crystal & system & functional & remark & result \\
\hline
Si(110) with an adlayer of H & band of the Si-H stretch of SiH bonded to Ge and two Si (one mode per cell) at the reacting site after the step H* + H* → H2(g) (at two bonded surface atoms (Si-H and Ge-H)), 1.3 nm² supercell & DFT-PBEsol & not checked against measurements; the product may have lower forms & per-cell infrared absorption intensity for light polarized normal to the surface 8.6 km/mol \\
amorphous SiO$_{2}$ with 2.1 OSiMe3/nm² and 2.1 OH/nm² & band of the bend of OH bonded to Si (mixed with the motion of the slab's own bonds; Si-O stretch of OH bonded to Si; one mode per cell), 1.5 nm² supercell & DFT-PBEsol & not checked against measurements; one small patch, and a learned potential made the glass; rough, from few k-points & total in-plane IR intensity per cell (both components added) 290 km/mol \\
β-Si3N4(0001) with 6.0 NH2 and 6.0 NH per nm² & band of the bend of NH bonded to two Si (the 4th highest in wavenumber of 4 such; one mode per cell) at the reacting site after the step N-HfCl3* + NH3 → N-HfCl2(NH2)* + HCl (earlier: HfCl4 binds at N-H and loses Cl as HCl), 1.5 nm² cell & DFT-PBEsol & not checked against measurements; the product may have lower forms; less sure, as it couples to atoms that were held & per-cell infrared absorption intensity for light polarized normal to the surface 4.1 km/mol \\
hydroxylated α-Al2O3(0001), with 15.3 bridging OH per nm² & band of the O-H stretch of weakly hydrogen-bonded OH bonded to two Al and Mo (one mode per cell) at the reacting site after the step O-H* + O-MoF5* → (O)2MoF4* + HF (earlier: MoF6 binds at O-H and loses F as HF), 1.4 nm² cell & rev-vdW-DF2 & not checked against measurements; the product may have lower forms & per-cell infrared absorption intensity for light polarized normal to the surface 1.1 km/mol \\
Ge(100)-(2×1), with one OH and one H on each dimer, and every OH on the same side of the row & band of the skeletal bend at N bonded to two C and Hf (mixed with the skeletal bend at Hf bonded to three N and O; rock of CH3 bonded to C; 2 modes per cell) at the reacting site after the step O-H* + Hf(NEtMe)4 → O-Hf(NEtMe)3* + HNEtMe, 1.3 nm² cell & DFT-PBEsol & not checked against measurements; the product may have lower forms; rough, from few k-points & total in-plane IR intensity per cell (both components added) 47 km/mol \\
hydroxylated β-Ga$_{2}$O$_{3}$(010) surface with 5.8 terminal and 5.8 bridging OH groups per nm² & band of the Ga-O stretch of OH bonded to Ga (the highest in wavenumber of 3 such; 4 modes per cell), 1.4 nm² supercell & r2SCAN+rVV10 & not checked against measurements; noisy force constants & per-cell infrared absorption intensity for light polarized normal to the surface 75 km/mol \\
4H-SiC(0001):OH (1 OH per top Si) & band of the torsion of OH bonded to Si (mixed with the motion of the slab's own bonds; 7 modes per cell), 1.0 nm² supercell & DFT-PBEsol & not checked against measurements; an idealized termination; less sure, as it couples to atoms that were held; rough, from few k-points & total in-plane IR intensity per cell (both components added) 1500 km/mol \\
clean Si0.25Ge0.75(001)-2×1 & band of the Si-H stretch of SiH bonded to two Ge and Si (one mode per cell) at the reacting site after the step SiH4(g) → SiH3* + H* (at the two atoms of one dimer (bare Si and bare Si)), 2.5 nm² supercell & rev-vdW-DF2 & not checked against measurements; the product may have lower forms & per-cell infrared absorption intensity for light polarized normal to the surface 13 km/mol \\
hydroxylated monoclinic HfO$_{2}$(-111) with terminal and bridging OH densities of 2.3 and 2.3 nm⁻² respectively & band of the torsion of OH bonded to Hf (mixed with the Hf-O stretch of OH bonded to Hf; one mode per cell) at the reacting site before the step OH* + CF3COOH → O2CCF3* + H2O, 1.3 nm² supercell & DFT-PBEsol & not checked against measurements & per-cell infrared absorption intensity for light polarized normal to the surface 39 km/mol \\